First-principles data

Within vdW-DF, YFBr2 (Immm) is found to have an atomic volume of 30.8 Å^3/atom.
Within PET-MAD-S 1.6 (machine-learned potential), B7P2As3Sb2 (R3m) is found to have an atomic volume of 14.3 Å^3/atom.